First-principles data

Q: What does RS-DDH give for Zn2Cd2CaTe5 (R3m)?
A: The computed Eg^dir is 1.615 eV.

Q: What does r2SCAN meta-GGA give for Pb3Mg2S5 (R-3m) (-1% [1-100] uniaxial strain)?
A: The lowest q = 0 optical phonon frequency ν_opt (minus sign if imaginary) is 36.81 cm^-1.